When the reaction OH* + BuPO3H2 → O2P(OH)Bu* + H2O (BuPO3H2 = butylphosphonic acid) on amorphous Ta2O5 film surface with an areal OH density of 4.7/nm² (cell footprint 1.27 nm², gas pressure set to 10 Pa) is calculated with transition-state theory on ωB97M-V//r2SCAN+rVV10 (remark: not checked against measurements; one patch of a glass that a learned potential made; the slab has a lower form; with estimated vibrations), the kB T² d ln k_des/dT for the gaseous product at 250 °C is 1.21 eV and the log10(k_des/s⁻¹) of the gaseous product at 250 °C is 4.6.
We ran transition-state theory on HSE06-D3(BJ)//r2SCAN+rVV10 on the reaction O-H* + RuCp2 → O-Ru(C5H5)* + CpH (RuCp2 = bis(cyclopentadienyl)ruthenium) on β-Si3N4(0001) surface terminated with 6.0 OH nm⁻² and 6.0 NH nm⁻² (cell footprint 1.50 nm², gas pressure set to 10 Pa) (remark: not checked against measurements; the slab has a lower form) and found that its kB T² d ln k_des/dT for the gaseous product at 250 °C is 1.33 eV and its log10(k_des/s⁻¹) of the gaseous product at 250 °C is 6.2.
We ran transition-state theory on ωB97M-V//r2SCAN+rVV10 on the reaction Ru(C6H6)(chd·H)* + H2 → Ru(chd·H)(H2)* + C6H6 (with further changes of bonds) on methylated amorphous SiO2 (a model of SiOCH), with 2.8 Si-CH3 and 1.4 OH per nm², carrying the product of O-H* + Ru(C6H6)(chd) → O-Ru(C6H6)(chd·H)* (cell footprint 1.45 nm², gas pressure set to 10 Pa) (remark: not checked against measurements; one patch of a glass that a learned potential made; other bonds change too; the slab may have a lower form) and found that its kB T² d ln k_des/dT for the gaseous product at 250 °C is 0.48 eV and its log10(k_des/s⁻¹) of the gaseous product at 250 °C is 11.2.
We ran transition-state theory on rev-vdW-DF2//r2SCAN+rVV10 on the reaction Mo(C6H6)* + H2 → Mo(H2)* + C6H6 (with the co-reactant's H-H bond parted) on amorphous Al2O3 with 7.2 OH per nm², carrying the product of Mo(C6H6)2 → Mo(C6H6)* + C6H6 (1.11 nm² cell, gas at 10 Pa) (remark: not checked against measurements; an upper limit; its electronic state is in doubt; one patch of a glass that a learned potential made; the adsorbed product is no minimum; the precursor's own reaction is doubtful; the slab has a lower form) and found that its kB T² d ln k_des/dT for the gaseous product at 250 °C is 0.53 eV and its log10(k_des/s⁻¹) of the gaseous product at 250 °C is 10.3.
When the reaction O-H* + SiMe2(nBu)(NMe2) → O-SiMe2(nBu)* + HNMe2 (SiMe2(nBu)(NMe2) = butyl(dimethylamino)dimethylsilane) on amorphous HfO2 film surface with an areal OH density of 6.7/nm² (cell footprint 1.19 nm², gas pressure set to 10 Pa) is calculated with transition-state theory on HSE06-D3(BJ)//r2SCAN+rVV10 (remark: not checked against measurements; one patch of a glass that a learned potential made), the kB T² d ln k_des/dT for the gaseous product at 250 °C is 0.84 eV and the log10(k_des/s⁻¹) of the gaseous product at 250 °C is 8.4.
When the reaction C5H7O2* + H2O → Hacac + OH* at a full inhibitor layer of acetylacetone (enol) (bound by Hacac + OH* → C5H7O2* + H2O; 2.8 per nm²) on OH-covered Cu2O(100) (5.6 bridging OH per nm²), a model for native Cu oxide (cell footprint 1.43 nm², gas pressure set to 10 Pa) is calculated with transition-state theory on rev-vdW-DF2//r2SCAN+rVV10 (remark: r2SCAN+rVV10 missed its lab check on layers' densities and losses), the kB T² d ln k_des/dT for the gaseous product at 250 °C is 0.51 eV and the log10(k_des/s⁻¹) of the gaseous product at 250 °C is 12.3.
We ran transition-state theory on optB88-vdW//r2SCAN+rVV10 on the reaction O-H* + TiCl4 → O-TiCl3* + HCl on amorphous TiO2 film surface with an areal OH density of 4.1/nm² (cell footprint 1.46 nm², gas pressure set to 10 Pa) (remark: not checked against measurements; one patch of a glass that a learned potential made) and found that its kB T² d ln k_des/dT for the gaseous product at 250 °C is 0.40 eV and its log10(k_des/s⁻¹) of the gaseous product at 250 °C is 11.3.
When the reaction Mo(CO)6 → Mo(CO)5* + CO on TiN(111) with a full monolayer of O at the next-layer N lattice sites and 1/3 ML H bonded to O (cell footprint 0.93 nm², gas pressure set to 10 Pa) is calculated with transition-state theory on optB88-vdW//r2SCAN+rVV10 (remark: not checked against measurements), the kB T² d ln k_des/dT for the gaseous product at 250 °C is 0.29 eV and the log10(k_des/s⁻¹) of the gaseous product at 250 °C is 11.8.